First-principles data

ordered CuZn1.5Hg0.5BSe4 in C2, no. 5 by PBEsol => E_mix (ref. CuHg2BSe4 and CuZn2BSe4, both I-4) -0.706 meV/atom